First-principles data

Crystal	Case	Functional	Total aluminum spin population [electrons]	Total fluorine spin population [electrons]	Total oxygen spin population [electrons]
θ-aluminum(III) oxide	fluorine incorporated on the oxygen sublattice complexed with fluorine incorporated on the oxygen sublattice, net charge -1, electron spin 1/2, host O sites with 3 bonds to Al averaging 1.83 Å and 3 averaging 1.79 Å, symmetry close to C1	PBEsol on HSE06 geometries	0.67	0.04	0.29